Compound & Symmetry & Case & Functional & Remark & Result \\
\hline
tetragonal HfPtAg & I4mm, no. 107 & - & MACE-MPA-0 (machine-learned potential) & - & frequency of the lowest Γ-point optical mode (negative values denote imaginary frequencies) 107.4 cm-1 \\
orthorhombic Sr$_{3}$Ga$_{4}$ & Immm, no. 71 & - & WC & without LO-TO splitting & top zone-centre optical mode 199 cm-1 \\
cubic Sc$_{3}$CuO & Pm$\bar{3}$m, no. 221 & - & DFT (LDA) & - & formation energy from the elements -1.5 eV/atom \\
rhombohedral ordered TiPdGe$_{0.5}$Si$_{0.5}$ & R3m, no. 160 & - & DFT (LDA) & - & calculated direct band gap 1.230 eV \\
hexagonal PtNiGa & P6$_{3}$/mmc, no. 194 & - & MACE-MPA-0 (machine-learned potential) & - & modulus of rigidity (Hill average) 52.88 GPa; VRH-averaged elastic modulus E 145.0 GPa; elastic stiffness c11 280.2 GPa; elastic stiffness c12 171.3 GPa; elastic stiffness c13 116.7 GPa; elastic stiffness c33 313.6 GPa \\
rhombohedral Mg$_{3}$Zr$_{2}$ & R$\bar{3}$m, no. 166 & (0001) in-plane biaxial strain of +3% & DFT-HSE06 & - & calculated bandgap 0.0 eV \\
cubic ordered AgBr$_{0.75}$I$_{0.25}$ & Pm$\bar{3}$m, no. 221 & - & DFT-HSE06 & - & formation energy from the elements -0.5 eV/atom \\
triclinic ordered Cs$_{0.75}$Rb$_{0.25}$HSe & P1, no. 1 & - & DD-RSH-CAM & - & calculated bandgap 5.3 eV \\
orthorhombic SrPtBi$_{2}$ & Cmmm, no. 65 & - & DFT-r2SCAN & - & DOS within ~0.2 eV of E$_{F}$ 0.179 states/eV per atom; modulus of rigidity (Hill average) 16.99 GPa; VRH-averaged elastic modulus E 46.05 GPa; Hill-averaged Poisson ratio 0.355; v$_{L}$ (polycrystal) 2.785 km s⁻¹; transverse elastic wave velocity in the polycrystal 1.321 km s⁻¹ \\
MgPd5Te & P4/mmm & - & DFT-PBEsol & without LO-TO splitting & top zone-centre optical mode 268 cm-1 \\
LaPt2Cd2 & I4/mmm & on the lattice of LaPt2Sn2 & DFT-r2SCAN & - & mean nearest-neighbor separation 2.794 Å; average nearest-neighbor distance at the 4-coordinate Cd site 2.709 Å \\
trigonal Ga$_{2}$AlBSb$_{4}$ & P3m1, no. 156 & (0001)-plane biaxial strain: +2%, cell clamped out of plane & DFT-r2SCAN & - & mean nearest-neighbor separation 2.549 Å; smallest first-neighbour distance of gallium 2.632 Å; longest center-to-vertex distance in the Ga coordination polyhedron 2.675 Å \\
hexagonal Hf$_{2}$GaN & P6$_{3}$/mmc, no. 194 & - & r2SCAN-L & - & DOS within ~0.2 eV of E$_{F}$ 0.303 states/eV per atom \\
monoclinic SrGa$_{4}$Se$_{7}$ & C2/c, no. 15 & - & RS-DDH & - & calculated bandgap 2.1 eV \\
HfAs & P4/nmm & - & DFT-HSE06 & - & calculated bandgap 0.0 eV \\
monoclinic Li$_{2}$Mg$_{2}$TlGaO$_{6}$ & C2, no. 5 & (001) in-plane biaxial strain of +1.5% & r2SCAN+D3(BJ) & - & ε$_{s}$ 21 \\